DFT results

Within r2SCAN+rVV10, an In atom (in C2H6In; bonded to 2 C, and to 3 Ru of the surface) of the adsorbed product of the step InMe3 → InMe2* + Me* on adsorbate-free Ru(0001) (surface coverage 0.99 nm⁻²) (remark: the product may have lower forms) is found to have an In–C bond length of 2.19 Å, a closest In–Ru contact distance to the surface of 2.77 Å, a longest In–Ru bond length to the surface of 3.05 Å and a height above the topmost non-hydrogen atom of the adsorbate-free surface of 2.4 Å.